* free-standing (100) slab of polar orthorhombic (Pca21) ZrO2 with 7 cation layers, polar axis ∥ c, adsorbate-free: r2SCAN+rVV10 (remark: not checked against measurements) surface energy (mean of both faces) 1.77 J/m², energy relative to the bulk monoclinic (P21/c) phase 441.0 meV per cation, energy of the crystal that it was cut from relative to the bulk monoclinic (P21/c) phase 34.8 meV per cation, magnitude of the difference between its faces' vacuum levels 0.01 eV
* a free-standing (-111) film of 4 cation layers cut from monoclinic (P21/c) HfO2, bare: LDA on r2SCAN+rVV10 geometries (remark: not checked against measurements) surface energy (mean of both faces) 1.40 J/m², energy relative to the bulk monoclinic (P21/c) phase 474.3 meV per cation, magnitude of the difference between its faces' vacuum levels 0.00 eV
* unsupported (110) nanosheet comprising 6 cationic layers of t-Hf0.5Zr0.5O2 (P42/nmc), indices in the a, b, c = 3.6, 3.6, 5.2 Å setting, Hf/Zr alternating plane by plane, after adsorption of 1 H2O per side per 26 Å² cell: LDA on r2SCAN+rVV10 geometries (remark: the same calculation in r2SCAN+rVV10 missed its lab check; it may have no barrier to the lower form; only metastable) surface energy (mean of both faces, relative to the crystal and free H2O at 0 K) 0.69 J/m², energy change from the bare film (per H2O taken up, negative if favorable) -2.456 eV